Calculated properties

We ran scalar-relativistic Hartree-Fock on the He + La system (two neutral atoms in free space) (lowest-energy state found, with respect to the isolated atoms) (remark: not checked against measurements) and found that its interaction energy (0.1 Å apart) is 7571.2 eV, its interaction energy (0.125 Å apart) is 5251.3 eV, its interaction energy (0.15 Å apart) is 3851.5 eV, its interaction energy (0.2 Å apart) is 2288.0 eV, its interaction energy (0.25 Å apart) is 1453.3 eV and its interaction energy (0.3 Å apart) is 968.1 eV.